A hydroxyl's O at interstitial H (charge +1) in amorphous In-Zn mixed oxide with a molar In-to-Zn ratio of 1:2 was studied in r2SCAN (remark: such values missed their lab check; a learned potential made the glass; some sites aren't minima in HSE06; some sites include a lasting rearrangement of the glass), where its mean abs(C_Q) of ¹⁷O over 8 sites equals 5.00 MHz, its minimum magnitude of the ¹⁷O quadrupolar coupling constant C_Q over 8 sites equals 2.92 MHz, its ¹⁷O C_Q magnitude (max of 8 sites) equals 6.76 MHz and its SD (1σ) of abs(C_Q) for ¹⁷O over 8 sites equals 1.45 MHz.

Within LAK on r2SCAN geometries, the O atom (of those within 4 Å) whose 1s level changes most at an O vacancy holding one H (charge +1) in amorphous In-Zn mixed oxide with a molar In-to-Zn ratio of 1:1 (remark: such values missed their lab check; a learned potential made the glass; some sites include a lasting rearrangement of the glass) is found to have a mean abs(C_Q) of ¹⁷O over 12 sites of 3.06 MHz, a minimum magnitude of the ¹⁷O quadrupolar coupling constant C_Q over 12 sites of 1.74 MHz, a ¹⁷O C_Q magnitude (max of 12 sites) of 4.88 MHz, a SD (1σ) of abs(C_Q) for ¹⁷O over 12 sites of 0.96 MHz, an absolute value of C_Q(¹⁷O), averaged over the 4 sites with 2 In + 2 Zn coordination of 2.89 MHz and an absolute value of C_Q(¹⁷O), averaged over the 4 sites with 3 In + 1 Zn coordination of 2.71 MHz.

Within LAK on r2SCAN geometries, a hydroxyl's O at interstitial H (charge -1; with two electrons trapped on metals) in amorphous Ga-Zn oxide (Ga:Zn = 1:5) (remark: such values missed their lab check; a learned potential made the glass; some sites may ionize in a larger cell; most sites include a lasting rearrangement of the glass; most sites are probably less stable than at charge +1) is found to have a mean abs(C_Q) of ¹⁷O over 8 sites of 5.52 MHz, a minimum magnitude of the ¹⁷O quadrupolar coupling constant C_Q over 8 sites of 4.63 MHz, a ¹⁷O C_Q magnitude (max of 8 sites) of 7.03 MHz and a SD (1σ) of abs(C_Q) for ¹⁷O over 8 sites of 0.75 MHz.

Within HSE06 on r2SCAN geometries, the O atom (of those within 4 Å) whose 1s level changes most at an O vacancy holding one H (charge -1; with two electrons trapped on metals) in amorphous InGaZnO_x (In/Ga/Zn molar ratio 4/2/3) (remark: such values missed their lab check; a learned potential made the glass; most sites may ionize in a larger cell; some sites include a lasting rearrangement of the glass; most sites are probably less stable than at charge +1) is found to have a mean abs(C_Q) of ¹⁷O over 15 sites of 4.06 MHz, a minimum magnitude of the ¹⁷O quadrupolar coupling constant C_Q over 15 sites of 1.85 MHz, a ¹⁷O C_Q magnitude (max of 15 sites) of 5.80 MHz and a SD (1σ) of abs(C_Q) for ¹⁷O over 15 sites of 1.31 MHz.

The O atom (of those within 4 Å) whose 1s level changes most at an O vacancy (charge +2) in InGaZnO4 (amorphous, low density, 5.53 g/cm³) was studied in LAK on r2SCAN geometries (remark: such values missed their lab check; a learned potential made the glass; some sites include a lasting rearrangement of the glass), where its size of the quadrupole coupling C_Q of ¹⁷O (mean over the 4 sites where it's bonded to 1 In, 1 Ga and 1 Zn) equals 4.41 MHz and its size of the quadrupole coupling C_Q of ¹⁷O (mean over the 4 sites where it's bonded to 1 In, 1 Ga and 2 Zn) equals 3.06 MHz.

A hydroxyl's O at interstitial H (charge -1; with two electrons trapped on metals) in amorphous InGaZnO_x (In/Ga/Zn molar ratio 10/1/1) was studied in r2SCAN (remark: such values missed their lab check; a learned potential made the glass; most sites may ionize in a larger cell; some sites aren't minima in HSE06; most sites include a lasting rearrangement of the glass; most sites are probably less stable than at charge +1), where its mean abs(C_Q) of ¹⁷O over 17 sites equals 5.86 MHz, its minimum magnitude of the ¹⁷O quadrupolar coupling constant C_Q over 17 sites equals 4.74 MHz, its ¹⁷O C_Q magnitude (max of 17 sites) equals 7.09 MHz, its SD (1σ) of abs(C_Q) for ¹⁷O over 17 sites equals 0.72 MHz, its size of the quadrupole coupling C_Q of ¹⁷O (mean over the 4 sites where it's bonded to 2 In) equals 6.08 MHz and its absolute value of C_Q(¹⁷O), averaged over the 3 sites with 2 In + 1 Zn coordination equals 5.56 MHz.

Within r2SCAN, the O atom (of those within 4 Å) whose 1s level changes most at an O vacancy holding one H (charge -1; with two electrons trapped on metals) in amorphous InGaZnO_x (In/Ga/Zn molar ratio 2/3/1) (remark: such values missed their lab check; a learned potential made the glass; most sites may ionize in a larger cell; some sites include a lasting rearrangement of the glass; most sites are probably less stable than at charge +1) is found to have a mean abs(C_Q) of ¹⁷O over 6 sites of 4.35 MHz, a minimum magnitude of the ¹⁷O quadrupolar coupling constant C_Q over 6 sites of 2.92 MHz, a ¹⁷O C_Q magnitude (max of 6 sites) of 5.77 MHz and a SD (1σ) of abs(C_Q) for ¹⁷O over 6 sites of 1.20 MHz.

A hydroxyl's O at interstitial H (charge +1) in amorphous In-Ga-Zn oxide (In:Ga:Zn = 2:2:1) was studied in LAK on r2SCAN geometries (remark: such values missed their lab check; a learned potential made the glass; some sites include a lasting rearrangement of the glass), where its mean abs(C_Q) of ¹⁷O over 32 sites equals 5.66 MHz, its minimum magnitude of the ¹⁷O quadrupolar coupling constant C_Q over 32 sites equals 2.82 MHz, its ¹⁷O C_Q magnitude (max of 32 sites) equals 7.25 MHz, its SD (1σ) of abs(C_Q) for ¹⁷O over 32 sites equals 0.90 MHz, its size of the quadrupole coupling C_Q of ¹⁷O (mean over the 3 sites where it's bonded to 2 Ga) equals 5.67 MHz and its absolute value of C_Q(¹⁷O), averaged over the 3 sites with 1 Ga + 1 Zn coordination equals 6.40 MHz.

The O atom (of those within 4 Å) whose 1s level changes most at an O vacancy (charge +2) in amorphous InGaZnO_x (In/Ga/Zn molar ratio 5/1/6) was studied in r2SCAN (remark: such values missed their lab check; a learned potential made the glass; some sites aren't minima in HSE06; some sites include a lasting rearrangement of the glass), where its mean abs(C_Q) of ¹⁷O over 16 sites equals 3.55 MHz, its minimum magnitude of the ¹⁷O quadrupolar coupling constant C_Q over 16 sites equals 1.08 MHz, its ¹⁷O C_Q magnitude (max of 16 sites) equals 5.67 MHz and its SD (1σ) of abs(C_Q) for ¹⁷O over 16 sites equals 1.41 MHz.

A hydroxyl's O at interstitial H (charge -1; with two electrons trapped on metals) in amorphous In-Ga oxide (In:Ga = 3:1) was studied in LAK on r2SCAN geometries (remark: such values missed their lab check; a learned potential made the glass; most sites may ionize in a larger cell; some sites aren't minima in HSE06; some sites include a lasting rearrangement of the glass; most sites are probably less stable than at charge +1), where its mean abs(C_Q) of ¹⁷O over 15 sites equals 5.76 MHz, its minimum magnitude of the ¹⁷O quadrupolar coupling constant C_Q over 15 sites equals 1.40 MHz, its ¹⁷O C_Q magnitude (max of 15 sites) equals 7.72 MHz, its SD (1σ) of abs(C_Q) for ¹⁷O over 15 sites equals 1.55 MHz, its size of the quadrupole coupling C_Q of ¹⁷O (mean over the 6 sites where it's bonded to 2 In) equals 6.45 MHz and its size of the quadrupole coupling C_Q of ¹⁷O (mean over the 5 sites where it's bonded to 3 In) equals 4.44 MHz.

The O atom (of those within 4 Å) whose 1s level changes most at an O vacancy holding one H (charge +1) in amorphous InGaZnO_x (In/Ga/Zn molar ratio 2/1/2) was studied in r2SCAN (remark: such values missed their lab check; a learned potential made the glass; some sites include a lasting rearrangement of the glass), where its mean abs(C_Q) of ¹⁷O over 12 sites equals 3.10 MHz, its minimum magnitude of the ¹⁷O quadrupolar coupling constant C_Q over 12 sites equals 1.54 MHz, its ¹⁷O C_Q magnitude (max of 12 sites) equals 5.92 MHz and its SD (1σ) of abs(C_Q) for ¹⁷O over 12 sites equals 1.28 MHz.

The O atom (of those within 4 Å) whose 1s level changes most at an O vacancy (charge 0) in amorphous In-Ga-Zn oxide (In:Ga:Zn = 1:4:1) was studied in r2SCAN (remark: such values missed their lab check; a learned potential made the glass; some sites include a lasting rearrangement of the glass), where its mean abs(C_Q) of ¹⁷O over 8 sites equals 4.89 MHz, its minimum magnitude of the ¹⁷O quadrupolar coupling constant C_Q over 8 sites equals 2.61 MHz, its ¹⁷O C_Q magnitude (max of 8 sites) equals 7.12 MHz and its SD (1σ) of abs(C_Q) for ¹⁷O over 8 sites equals 1.40 MHz.